Ce5ON4 in Immm by r2SCAN -> shortest Ce–N bond length 2.49 Å, shortest Ce–O bond length 2.54 Å